CGeSn2 [P3m1] was studied in PET-MAD-S 1.6 (machine-learned potential), where its volume equals 21.9 Å³/atom. Within GGA-PBE, a neutral Si vacancy defect in C3NbSiTa3 [Immm] (32-atom host supercell) is found to have a density of states within about 0.4 eV of the Fermi level of 0.396 states/eV per atom. Within GGA-PBE, the (11-20) surface of FeNi [P-6m2] (6.3 Å thick film) is found to have a mean distance to the nearest neighbour of 2.442 Å, a distance between the film's outermost nuclei of 4.963 Å and a shortest distance between two atoms of 2.431 Å. Within GGA-PBEsol, the (110) surface of GeNi2Si [Pmm2] (11.4 Å thick film) is found to have a calculated band gap of 0.00 eV.